Simulation summary

| Compound | Space group | Case | Theory | Remark | Result |
|---|---|---|---|---|---|
| Ti3As4 | Pnma | - | HSE | - | density of states within about 0.4 eV of the Fermi energy 0.357 states/eV per atom |
| V2Al | I4/mmm | - | GGA-PBEsol | - | θ_D from elastic constants 601.9 K |
| CaAgMgSi2 | I-4m2 | - | PET-MAD-S 1.6 (machine-learned potential) | - | lowest optical phonon frequency at Γ (imaginary shown as negative) 102.7 cm-1 |
| ordered Ta0.8Nb0.2 | R-3m | - | r²SCAN | - | density ρ 15.03 g/cm³; average nearest-neighbor distance 2.836 Å; cell parameter a 4.680 Å; unit-cell parameter c 14.27 Å; mean bond length between the Nb site and its 8 nearest neighbours 2.851 Å |
| Sc2ZnC | P63/mmc | - | HSE | - | volume per atom 17.6 Å^3/atom |
| ordered In0.25Ga0.25Al0.5P | Amm2 | +1% biaxial strain in the (001) plane | r²SCAN | - | strain energy 1.675 meV atom⁻¹; average in-plane stress (tensile positive) 1.251 GPa |
| IrPtCu2Al4 | P3m1 | - | GGA-PBEsol | without LO-TO splitting | highest optical phonon frequency at Γ 376 cm-1 |
| Ca4PSbBr2 | P2/m | - | PET-OMAD-S (machine-learned potential) | without LO-TO splitting | highest optical phonon frequency at Γ 254 cm-1 |